We ran GGA-PBEsol on Co1 Fe3 Ta1 Zr1 [No. 160] and found that its V/N is 12.9 Å³ per atom.
When Cu4 Ga4 La3 [No. 217] is calculated with r2SCAN meta-GGA, the formation enthalpy is -0.46 eV atom⁻¹.